According to rev-vdW-DF2, Al(CH$_{3}$)$_{3}$(ads) on F-precovered Ru(0001) with an F areal density of 11.8 × 10^14 cm⁻² (A = 1.02 nm²) (remark: this method missed its lab check on clean surfaces; it may split as it lands; an adsorbed state may be short-lived; it binds differently on the clean surface) has a change in adsorption energy from the clean surface (positive if weaker) of 0.16 eV.

At the RPBE//rev-vdW-DF2 level, HCOO adsorbed on C$_{6}$H$_{6}$-precovered Mo(321) with 1.2 C$_{6}$H$_{6}$ per nm² (A = 1.67 nm²) (remark: the same calculation in rev-vdW-DF2 missed its lab check on clean surfaces; the clean surface's cell may differ in width) shows a change in adsorption energy from the clean surface (positive if weaker) of 0.11 eV.

At the RPBE//rev-vdW-DF2 level, CH2OH adsorbed on Rh(211) precovered with 1.7 (Cp) per nm² (1.78 nm² cell) (remark: the same calculation in rev-vdW-DF2 missed its lab check on clean surfaces; the search may have missed a lower arrangement of the layer; the clean surface's cell may differ in width) shows a change in adsorption energy from the clean surface (positive if weaker) of 0.16 eV.

At the RPBE//rev-vdW-DF2 level, adsorbed H$_{2}$O$_{2}$ on Me-amd-precovered (2.5 nm⁻²) Ir(111) (1.61 nm² cell, Me-amd: N,N'-dimethylacetamidinate) (remark: the same calculation in rev-vdW-DF2 missed its lab check on clean surfaces; the clean surface's cell may differ in width; it binds differently on the clean surface) shows a change in adsorption energy from the clean surface (positive if weaker) of -0.35 eV.